Computed values

monoclinic Tl4SiS4 (P21/c) / r2SCAN+rVV10 / incompressibility 24 GPa
trigonal Mn3As2 (P-3m1) / r2SCAN+rVV10 / theoretical VBM–CBM gap 0.0 eV
trigonal Bi2PoTe2 (P-3m1) / r2SCAN+D4 / density ρ 7.95 g/cm3 / formation energy with respect to competing phases 32 meV/atom
Li3Al2Nb3O12 (R-3) / r2SCAN / density ρ 4.57 g/cm3 / formation energy with respect to competing phases 56 meV/atom / E_coh 6.14 eV per atom
orthorhombic RbCuSc2Se4 (Cmcm) / r2SCAN+rVV10 / m*_DOS,e 1.46 m₀ / minimum directional electron effective mass 0.40 m₀ / maximum directional electron effective mass 3.13 m₀ / energy of the next band above the CBM at the same k-point, relative to the CBM 0.13 eV / hole density-of-states effective mass 0.70 m₀ / mh* along the lightest direction 0.32 m₀
rhombohedral Al3VO7 (R3m) / PET-OMat, Reuss's bound at 300 K (on a structure that the potential relaxed and DFT didn't) / bulk modulus in the Reuss approximation at 300 K computed with a machine-learned force field 153 GPa
tetragonal CuInGe2P4 (I-42m) / HSE06 / theoretical VBM–CBM gap 0.4 eV
wurtzite-derived ZnSiN2 / r2SCAN, static, by perturbation theory / powder-averaged static SHG coefficient 1.73 pm/V / largest zero-frequency second-harmonic coefficient d for co-polarized fields 2.48 pm/V
LiCa4(BO3)3 (Cc) / r2SCAN / static εr 10
orthorhombic Mo2O6·H2O (Cmc21) / r2SCAN, of the electrons alone, at long wavelengths / refractive index anisotropy (Δn) 0.538 / refraction index 2.130
trigonal NaSbF6 (P312) / PBEsol / enthalpy of formation -2.5 eV per atom [observed: NaSbF6 (Fm-3m): formation enthalpy = -2060 kJ/mol (298 K)]
tetragonal CsPb2F5 (I4/mmm) / r2SCAN+rVV10 / volume per atom 19 A^3/atom
tetragonal BaOs2P2 (I4/mmm) / PBEsol / logarithmic average phonon frequency ω_log 14.1 meV / product λ⟨ω²⟩ of EPC constant and mean square phonon frequency 144 meV²
cubic Rb2SeBr6 (Fm-3m) / r2SCAN+rVV10 / enthalpy of formation -1.1 eV per atom
tetragonal CsBaP (P4/nmm) / r2SCAN+rVV10 / volume per atom 42 A^3/atom
CsBa2SnS4Cl (I4/mcm) / DD-r2SCANH with spin-orbit coupling / difference between the lowest direct and fundamental band gaps (E_dir − Eg) in DD-r2SCANH 0.07 eV
rhombohedral K4MgSb2 (R-3m) / r2SCAN+rVV10 / enthalpy of formation -0.5 eV per atom
hexagonal Hf3Mo3GeAs2 (P-62m) / r2SCAN / net spin moment 0.0 Bohr magnetons per atom
BaAu2(SO4)4 (C2/m) / r2SCAN+rVV10 / density ρ 4.26 g/cm3 / formation energy with respect to competing phases -31 meV/atom / E_coh 4.34 eV per atom
cubic ordered Mg0.25Cd0.75Se (P-43m) / r2SCAN+rVV10 / theoretical Kane energy parameter of the lowest vertical band-to-band transition 10.19 eV / theoretical offset of the absorption edge above Eg 0.03 eV
monoclinic La3Ac3B2N7 (Cm) / r2SCAN+rVV10 / √⟨v_F²⟩ 4.93 10⁵ m/s / ωp,min over all directions 1.08 eV / resistivity–MFP product 82.9 10⁻¹⁶ Ω m² / ρ0λ along the optimal transport axis 44.6 10⁻¹⁶ Ω m² / resistivity scaling figure of merit ρ0 × λ (worst axis) 198.7 10⁻¹⁶ Ω m² / maximum plasma energy ħω_p 2.37 eV
rhombohedral Li2CaTeI2 (R3m) / r2SCAN+rVV10 / theoretical VBM–CBM gap 3.3 eV
triclinic Cs2AlBS4 (P-1) / r2SCAN+rVV10 / enthalpy of formation -1.3 eV per atom
tetragonal Pd2BeZn (P4/mmm) / PBEsol / volume per atom 12 A^3/atom